{"compound": "tetragonal ordered Mo₂.₅W₀.₅Co", "space_group": "P4̄m2", "method": "HSE12s", "remark": "doubtful", "Mo₃Co–W₃Co mixing energy (Pm3̄n endmembers as reference) [meV per atom]": -3.03}